Q: What does HSE give for Sn4HgSeTe4 in I4mm (+3% shear strain between [110] and [001])?
A: The computed VBM–CBM gap is 0.00 eV.